Simulation summary

CaTiF₆ [Fm-3m] / hybrid DFT (HSE06) / magnetization M: 0.00 μ_B/atom
Ca₂Mn₂(CN₂)N₂ [R-3m] / r²SCAN+rVV10 / magnetization M: 0.00 μ_B/atom
CaRuO3 [Pnma] / DFT (PBE) / magnetization M: 0.40 μ_B/atom
LiNi₄As₂ [P4₂/mnm] / DFT (r2SCAN) / magnetization M: 0.00 μ_B/atom
MgSiO3 [I41/a] / DFT (r2SCAN) / magnetization M: 0.00 μ_B/atom
FePdCl₄ [C2/c] / r²SCAN+U (remark: the magnetic order is undecided) / magnetization M: 0.00 μ_B/atom
Pb3Nb4O13 [R3m] / DFT (r2SCAN) / magnetization M: 0.00 μ_B/atom
TlAuI₂ [I4₁/amd] / DFT (r2SCAN) / magnetization M: 0.00 μ_B/atom
LiClO₄ [F-43m] / hybrid DFT (HSE06) / magnetization M: 0.00 μ_B/atom
RaBaFeTeO₆ [I-4m2] / r²SCAN+U / magnetization M: 0.00 μ_B/atom
CaRuGe₄ [I4/mcm] / DFT (r2SCAN) / magnetization M: 0.00 μ_B/atom
Li₄U₃Bi₄ [P-3m1] / DFT (PBE) / magnetization M: 0.00 μ_B/atom
Y2ScAlO6 [P21/c] / DFT (PBE) / magnetization M: 0.00 μ_B/atom
KSnSb [P6₃mc] / r²SCAN+rVV10 / magnetization M: 0.00 μ_B/atom
CsTl₂F₃ [P-3m1] / DFT (r2SCAN) / magnetization M: 0.00 μ_B/atom
Cs₄SrBi₂ [P4₂/mcm] / r²SCAN+rVV10 / magnetization M: 0.00 μ_B/atom